DFT results

Within r2SCAN molecular dynamics, one impact of a neutral 25 eV Ar atom on initially bare Si(100), with buckled dimers (p(2×2)), after adding 13.5 F per nm² (incident along the normal, aimed at a point 0.1 Å from the middle of the widest gap between the top atoms, on a line that passes 1.44 Å from F 0.5 Å below the top and 0.89 Å from Si 3.5 Å below the top, slab at 0 K) (remark: not checked against measurements; a longer run might end differently; one trajectory, not a mean) is found to have a number of the slab's bonds left broken (between the atoms that remain, after relaxing) of 0.00 and a number of new bonds in the slab (between the atoms that remain, after relaxing) of 1. One impact of a neutral 5 eV H atom on clean (110) surface of tungsten (normally incident on a substrate at 0 K, aimed 0.1 Å off the outermost tungsten atom, along a line 0.10 Å from top-layer tungsten and 1.48 Å from tungsten 2.1 Å beneath the top) was studied in r2SCAN molecular dynamics (remark: not checked against measurements; one trajectory, not a mean; leaves out the loss to the electrons, which may be larger), where its number of substrate bonds left broken equals 0.00. Within r2SCAN molecular dynamics, one impact of a neutral 25 eV Ar atom on amorphous SiO₂ with 1.4 free OH groups per nm² (incident along the normal, on a line that passes 0.34 Å from O 0.6 Å below the top and 1.46 Å from Si 1.2 Å below the top, slab at 0 K) (remark: not checked against measurements; one trajectory, not a mean; a learned potential made the glass) is found to have a number of substrate bonds left broken of 0.00. Within RPBE molecular dynamics, one impact of a neutral 25 eV Ar atom on surface-fluorinated monoclinic HfO₂(1̄11) (F areal density 18.3 nm⁻²) (incident along the normal, aimed at a point 0.1 Å from the middle of the widest gap between the top atoms, on a line that passes 1.73 Å from F 1.0 Å above the top and 1.85 Å from F 0.3 Å above the top, slab at 0 K) (remark: not checked against measurements; the slab relaxed to another structure in this functional; one trajectory, not a mean) is found to have a number of substrate bonds left broken of 0.00. Within r2SCAN molecular dynamics, one impact of a neutral 25 eV H atom on clean (111) surface of copper (normally incident on a substrate at 0 K, aimed 0.1 Å off the outermost copper atom, along a line 0.10 Å from top-layer copper and 1.36 Å from copper 2.1 Å beneath the top) (remark: not checked against measurements; the pseudopotentials make the closest collision's repulsion too high; one trajectory, not a mean; leaves out the loss to the electrons, which may be larger) is found to have a number of substrate bonds left broken of 0.00. Within r2SCAN molecular dynamics, one impact of a neutral 6.8 eV Xe atom on clean (111) surface of platinum (45° off-normal incidence, aimed along a line 1.17 Å from one top-layer Pt atom and 1.94 Å from another, substrate temperature 0 K) (remark: not checked against measurements; one trajectory, not a mean) is found to have a number of substrate bonds left broken of 0.00. One impact of a neutral 5 eV H atom on bare Ru(0001) (incident along the normal, aimed at a point 0.1 Å from the highest Ru atom, on a line that passes 0.10 Å from Ru at the top and 1.48 Å from Ru 2.0 Å below the top, slab at 0 K) was studied in r2SCAN molecular dynamics (remark: not checked against measurements; one trajectory, not a mean; leaves out the loss to the electrons, which may be larger), where its number of substrate bonds left broken equals 0.00. One impact of a neutral 36 eV Ar atom on (0001) face of graphite (incident along the normal, aimed at a point 0.1 Å from the highest C atom, on a line that passes 0.10 Å from C at the top and 1.36 Å from C at the top, slab at 0 K) was studied in r2SCAN molecular dynamics (remark: not checked against measurements; one trajectory, not a mean), where its number of substrate bonds left broken equals 0.00. Within r2SCAN molecular dynamics, one impact of a neutral 25 eV Ar atom on rearranged form of amorphous Si3N4 with F and NH (incident along the normal, aimed at a point 0.1 Å from the middle of the widest gap between the top atoms, on a line that passes 0.24 Å from H 1.7 Å below the top and 0.37 Å from N 2.5 Å below the top, slab at 0 K) (remark: not checked against measurements; one trajectory, not a mean; a learned potential made the glass) is found to have a number of substrate bonds left broken of 0.00.